* InB<sub>6</sub>N<sub>7</sub> (Fmm2): r2SCAN+D3(BJ) calculated minimum direct energy gap 3.886 eV
* Fe2Si5 (P4/mmm), +3% biaxial strain in the (001) plane: PBE a 2.764 angstrom, c-axis length 25.40 angstrom, crystal density 4.316 g cm⁻³, nearest-neighbor distance averaged over all atoms 2.364 angstrom, shortest Fe–neighbor distance in the first coordination shell 2.377 angstrom, maximum distance from Fe to its first-shell neighbors 2.764 angstrom